Calculated properties

According to rigid-ion Morse (force field), Al₂O₃ (space group R-3) (-4.5% biaxial strain in the (0001) plane, other dimensions held) has a ΔE vs. the undeformed cell of 84.83 meV atom⁻¹ and a mean in-plane normal stress in the tension-positive convention of -38.75 GPa.
According to PET-OMAD-S (machine-learned potential), cubic perovskite RbZnF₃ (space group Pm-3m) (+1% biaxial strain in the (110) plane) has a ΔE vs. the undeformed cell of 1.163 meV atom⁻¹ and a mean in-plane normal stress in the tension-positive convention of 1.327 GPa.
At the LDA level, GaAl₅P₃Sb₃ (space group Cm) (+2% uniaxial strain along [010], other dimensions held) shows a ΔE vs. the undeformed cell of 3.292 meV atom⁻¹ and a longitudinal stress in uniaxial tension (+) or compression (−) of 2.236 GPa.
At the PBE level, ordered In₀.₅Al₀.₅N (space group P3m1) (-3% biaxial strain in the (0001) plane, other dimensions held) shows a ΔE vs. the undeformed cell of 28.02 meV atom⁻¹ and a mean in-plane normal stress in the tension-positive convention of -11.81 GPa.
At the PET-OMat-S+D3(BJ) (machine-learned potential) level, Ta₃NbSe₁₆I₂ (space group F222) (-2% uniaxial strain along [001]) shows a ΔE vs. the undeformed cell of 2.148 meV atom⁻¹ and a longitudinal stress in uniaxial tension (+) or compression (−) of -1.380 GPa.
According to PET-OMAD-S (machine-learned potential), ZrSnHf2Si2O12 (space group C2) (-2% uniaxial strain along [010]) has a ΔE vs. the undeformed cell of 0.981 meV atom⁻¹ and a longitudinal stress in uniaxial tension (+) or compression (−) of -0.742 GPa.
According to LDA, PtNiGeSi (space group Pmn2₁) (+2.25% shear strain between [100] and [010]) (remark: doubtful: it includes the strain energy of another functional's geometry) has a ΔE vs. the undeformed cell of 1.702 meV atom⁻¹.
According to PET-MAD-S 1.6 (machine-learned potential), an atomically thin sheet of Sn₂ZrPtS₄Se₄ (+0.75% uniaxial strain in its plane, at right angles to a shortest lattice vector) has a ΔE vs. the undeformed cell of 0.456 meV atom⁻¹ and a 2D uniaxial stress σ (positive in tension) of 0.485 N/m.